Task: estimate the HSE result for RuGa₃ (#136).
Answer: calculated smallest valence-to-conduction band gap at the same k-point 1.260 eV

Q: What does HISS give for Nb₅Fe (#123) (ε_biax = +0.8% in the (001) plane)?
A: The calculated energy band gap is 0.00 eV.

Task: estimate the GGA-PBEsol result for InAl₆Sb₃As₄ (#12) (at 8 gigapascals).
Answer: volume 19.0 Å³/atom

Task: estimate the r²SCAN+rVV10 result for ZrHfMo (#156) (remark: doubtful).
Answer: ⟨v_F⟩ 3.402 10⁵ m/s